PBE run on hawleyite (cadmium sulphide), biaxially strained by -1.5% in the (001) plane finished: crystallographic density Dx = 4.641 g/cm^3, average nearest-neighbor distance = 2.561 Å, minimum first-shell distance around Cd = 2.561 Å, longest Cd bond length in the first coordination shell = 2.561 Å, lattice strain Δd/d0 of the (001) planes = 2.089 % [experiment: unstrained CdS (cubic, F-43m): density 4.82 g/cm³]